Simulation summary

We ran PBEsol on PtRu [Pmma, #51] and found that its volume is 14.2 A^3/atom.

We ran r²SCAN on MoWPt4Si6 [Pm] (-1% biaxial strain in the (001) plane) and found that its longest Mo–X distance (X = first-shell neighbor) is 2.958 Å and its strain along the (001) plane normal is 0.769 %.